First-principles data

Q: What does vdW-DF3-opt1 give for Hf₂Ge (space group I4/mcm, #140) (+3% uniaxial strain along [110], other dimensions held) (remark: doubtful)?
A: The energy relative to the unstrained cell is 11.51 meV/atom.

Q: What does r2SCAN give for TiNi₂Si₆ (space group P-3m1, #164) (-2% biaxial strain in the (0001) plane) (remark: doubtful)?
A: The energy relative to the unstrained cell is 12.25 meV/atom.

Q: What does PBEsol+D3(BJ)-ATM give for Ga₃Al₃P₄N₂ (space group P3m1, #156) (-3.6% biaxial strain in the (11-20) plane)?
A: The energy relative to the unstrained cell is 31.05 meV/atom and the mean in-plane stress, positive in tension is -8.589 GPa.

Task: estimate the PBEsol result for antiperovskite Ba3SnO (space group Pm-3m) (+3% biaxial strain in the (001) plane).
Answer: energy relative to the unstrained cell 13.65 meV/atom and mean in-plane stress, positive in tension 2.216 GPa

Task: estimate the MACE-MPA-0 (machine-learned potential) result for MnFe₃Co₃ (space group Fmm2, #42) (+2.4% uniaxial strain along [010], other dimensions held).
Answer: energy relative to the unstrained cell 6.036 meV/atom and uniaxial stress, positive in tension 6.922 GPa

Q: What does MACE-MPA-0 (machine-learned potential) give for ZrIrGa₅ (space group P4/mmm, #123) (-2% biaxial strain in the (001) plane)?
A: The energy relative to the unstrained cell is 7.359 meV/atom and the mean in-plane stress, positive in tension is -3.436 GPa.

Q: What does PBEsol give for scheelite-type potassium pertechnetate (space group I4₁/a, #88) (-0.8% biaxial strain in the (001) plane)?
A: The energy relative to the unstrained cell is 0.450 meV/atom and the mean in-plane stress, positive in tension is -0.322 GPa.

Q: What does PET-MAD-S 1.6 (machine-learned potential) give for Sr₂Pt₄Ga₃Al (space group P-4m2, #115) (-1% uniaxial strain along [001])?
A: The energy relative to the unstrained cell is 0.257 meV/atom and the uniaxial stress, positive in tension is -0.415 GPa.

Task: estimate the LDA result for 4H-Ge (space group P63/mmc) (+3% uniaxial strain along [0001], other dimensions held).
Answer: energy relative to the unstrained cell 9.319 meV/atom and uniaxial stress, positive in tension 4.312 GPa

Task: estimate the PBEsol result for In₂Al₄P₅Sb (space group P3m1, #156) (+1% biaxial strain in the (10-10) plane).
Answer: energy relative to the unstrained cell 1.876 meV/atom and mean in-plane stress, positive in tension 1.376 GPa

Q: What does HSEsol give for Ta₂TiSi₃C₆ (space group P3m1, #156) (+1% biaxial strain in the (11-20) plane)?
A: The energy relative to the unstrained cell is 3.056 meV/atom and the mean in-plane stress, positive in tension is 4.297 GPa.

Task: estimate the rVV10 result for C₈H₂₀Cu₂I₂N₄S₄ (space group P-1, #2) (+1.5% biaxial strain in the (010) plane, other dimensions held) (remark: doubtful: the cell isn't fully relaxed).
Answer: energy relative to the unstrained cell 0.517 meV/atom and mean in-plane stress, positive in tension 0.431 GPa

Q: What does PET-OMat-S (machine-learned potential) give for Sc2HfZr3Zn6 (space group I4mm) (+2% biaxial strain in the (001) plane)?
A: The energy relative to the unstrained cell is 3.433 meV/atom and the mean in-plane stress, positive in tension is 1.524 GPa.

Task: estimate the LDA result for Zr2SOH2Br2 (space group Pm) (+3.6% shear strain between [100] and [010]).
Answer: energy relative to the unstrained cell 4.942 meV/atom and shear stress 2.696 GPa

Q: What does MACE-MPA-0 (machine-learned potential) give for Fe4CoNi3 (space group P4mm) (+3% biaxial strain in the (100) plane)?
A: The energy relative to the unstrained cell is 23.30 meV/atom and the mean in-plane stress, positive in tension is 10.45 GPa.

Task: estimate the OFR2 result for Ni₆SiGe (space group P4/mmm, #123) (-2% uniaxial strain along [100]).
Answer: energy relative to the unstrained cell 3.253 meV/atom and uniaxial stress, positive in tension -4.287 GPa

Q: What does r2SCAN give for Ag₄In₄Se₅S₃ (space group P1, #1) (+2% biaxial strain in the (001) plane, other dimensions held)?
A: The energy relative to the unstrained cell is 7.320 meV/atom and the mean in-plane stress, positive in tension is 2.163 GPa.

Task: estimate the SevenNet-0 (machine-learned potential) result for coesite (silica) (space group C2/c, #15) (-2% biaxial strain in the (100) plane).
Answer: energy relative to the unstrained cell 6.128 meV/atom and mean in-plane stress, positive in tension -4.180 GPa

Task: estimate the r2SCAN result for UCo₂Ge₂ (space group I4/mmm, #139) (+2.4% biaxial strain in the (001) plane) (remark: doubtful).
Answer: energy relative to the unstrained cell 8.585 meV/atom and mean in-plane stress, positive in tension 3.567 GPa

Q: What does PBEsol give for Rb₃KCa₂Pb₂ (space group Pm, #6) (+0.5% biaxial strain in the (100) plane)?
A: The energy relative to the unstrained cell is 0.073 meV/atom and the mean in-plane stress, positive in tension is 0.078 GPa.

Q: What does r2SCAN+D3(BJ) give for Sn₃Pt₂Se₁₀ (space group P-3m1, #164) (-2% biaxial strain in the (0001) plane)?
A: The energy relative to the unstrained cell is 9.369 meV/atom and the mean in-plane stress, positive in tension is -3.183 GPa.

Task: estimate the EAM (force field) result for Ti₂Mo₅Co (space group Pmmm, #47) (+1% uniaxial strain along [100]).
Answer: energy relative to the unstrained cell 1.110 meV/atom and uniaxial stress, positive in tension 2.272 GPa

Task: estimate the PET-OMAD-S (machine-learned potential) result for Y3ScO6 (space group R-3) (+2.25% biaxial strain in the (10-10) plane, other dimensions held).
Answer: energy relative to the unstrained cell 14.31 meV/atom and mean in-plane stress, positive in tension 7.027 GPa

Task: estimate the LDA result for TiZnAl (space group P6₃/mmc, #194) (-1% uniaxial strain along [1-100]).
Answer: energy relative to the unstrained cell 1.083 meV/atom and uniaxial stress, positive in tension -2.219 GPa

Q: What does PET-OMat-S+D3(BJ) (machine-learned potential) give for ZrSn₂S₄Se₂ (space group Cm, #8) (+2.4% uniaxial strain along [010])?
A: The energy relative to the unstrained cell is 3.961 meV/atom and the uniaxial stress, positive in tension is 2.259 GPa.

Q: What does GFN1-xTB (tight binding) give for Pb₇SSe₅Te (space group R3m, #160) (-1.5% uniaxial strain along [0001])?
A: The energy relative to the unstrained cell is 0.534 meV/atom and the uniaxial stress, positive in tension is -0.423 GPa.

Task: estimate the rev-vdW-DF2 result for Sr₂CaBr₆ (space group C2/m, #12) (+0.75% uniaxial strain along [001]).
Answer: energy relative to the unstrained cell 0.176 meV/atom and uniaxial stress, positive in tension 0.228 GPa

Task: estimate the PET-MAD-S 1.6+D3(BJ) (machine-learned potential) result for RuIn3 (space group P42/mnm) (-0.75% biaxial strain in the (110) plane).
Answer: energy relative to the unstrained cell 1.472 meV/atom and mean in-plane stress, positive in tension -1.458 GPa

Task: estimate the PET-MAD-S 1.6 (machine-learned potential) result for MAX-phase Ti₂GaN (+1.6% uniaxial strain along [1-100]).
Answer: energy relative to the unstrained cell 2.353 meV/atom and uniaxial stress, positive in tension 3.651 GPa

Task: estimate the rVV10 result for RhC₆N₆H₃ (space group P-31m, #162) (-1.2% biaxial strain in the (0001) plane).
Answer: energy relative to the unstrained cell 0.180 meV/atom and mean in-plane stress, positive in tension -0.185 GPa

Q: What does PET-OMAD-S (machine-learned potential) give for Al₃Sc₂In₂N₇ (space group I4/mmm, #139) (-0.75% biaxial strain in the (001) plane)?
A: The energy relative to the unstrained cell is 1.417 meV/atom and the mean in-plane stress, positive in tension is -2.936 GPa.

Q: What does rev-vdW-DF2 give for ZnSnSCl₂ (space group Cmcm, #63) (-1.6% uniaxial strain along [001])?
A: The energy relative to the unstrained cell is 0.854 meV/atom and the uniaxial stress, positive in tension is -0.753 GPa.